Computed values

According to DFT-LDA, trigonal intermetallic Sc₃PtAu₂ (P3̄m1, No. 164) has an enthalpy of formation of -0.98 eV atom⁻¹.